{"compound": "bare Au(111)", "system": "Si atom (in C3H9Si; bonded to 3 C, and to Au of the surface) of the adsorbed product of the step SiMe3(NMe2) → SiMe3* + NMe2*, coverage 0.86 per nm²", "method": "RPBE ΔSCF on r²SCAN+rVV10 geometries", "remark": "not checked against measurements; the real surface's full reconstruction is left out; the product may have lower forms", "core-level Si 2p3/2 binding-energy shift (relative to Si bonded to N and 3 C in gaseous SiMe3(NMe2), after adding the adsorbate-free surface's work function) [eV]": -1.38}
{"compound": "fluorinated ZnO(10-10) surface of wurtzite, 11.9 F per nm²", "system": "Si atom (in C3H9Si; bonded to 3 C, and to F of the surface) of reacted SiMe3Cl (split into C3H9Si (on F) and Cl (on Zn)), θ = 0.75 nm⁻²", "method": "PBEsol ΔSCF on r²SCAN+rVV10 geometries", "remark": "not checked against measurements; the surface is metastable, as it has a lower form; other products may be lower", "ΔBE(Si 2p3/2) vs. Si bonded to 3 C and 1 Cl in Me3SiCl(g) [eV]": 0.17}
{"compound": "bare Pnma-NiSi(010) (shortest cell edge along b)", "system": "surface Si atom (bonded to 4 Ni and Si, and to C of the adsorbate; 0.1 Å above the adsorbate-free surface's top heavy atom) beside adsorbed MgCp2 (with a ligand detached from its metal), θ = 0.89 nm⁻²", "method": "PBEsol ΔSCF on r²SCAN+rVV10 geometries", "remark": "its lab check passed, but had no case like this; the thin slab distorts; the surface is metastable, as it has a lower form; partly dissociated, with a bond stretched by over 18%; at best metastable, as a reacted form is lower", "binding energy offset of the silicon 2p3/2 photoemission peak from the substrate's own peak [eV]": 0.03}
{"compound": "hydroxylated bixbyite In2O3(111), with 3.4 bridging OH per nm²", "system": "Si atom (in C4H12NSi; bonded to 2 H and N, and to O of the surface) of the adsorbed product of the step O-H* + SiH2(NEt2)2 → O-SiH2(NEt2)* + HNEt2, coverage 0.56 per nm²", "method": "r²SCAN ΔSCF on r²SCAN+rVV10 geometries", "remark": "not checked against measurements; the product may have lower forms", "core-electron binding-energy shift, Si 2p3/2, relative to Si bonded to 2 H and 2 N in SiH2(NEt2)2 gas [eV]": -0.88, "initial-state part of the Si 2p3/2 shift (relative to Si bonded to 2 H and 2 N in gaseous SiH2(NEt2)2) [eV]": 0.10, "final-state (screening) part of the Si 2p3/2 shift (relative to Si bonded to 2 H and 2 N in gaseous SiH2(NEt2)2) [eV]": -0.98}